Simulation summary

At the PBEsol on r2SCAN+rVV10 geometries level, perovskite-phase BaTiO₃ with Na occupying 1 of the Ba sites and Nb occupying 1 of the Ti sites in 8 formula units (single SQS cell, stress σ = 0, SG R3m, pseudocubic setting with a ≤ b ≤ c) (remark: not checked against measurements) shows an average a-axis dynamical effective charge of barium of 2.77 e, a bb component of the Born effective charge tensor averaged over Ba sites of 2.77 e, a mean Born effective charge Z*cc of Ba of 2.77 e, an average a-axis dynamical effective charge of sodium of 1.21 e, a bb component of the Born effective charge tensor averaged over Na sites of 1.21 e and a mean Born effective charge Z*cc of Na of 1.21 e.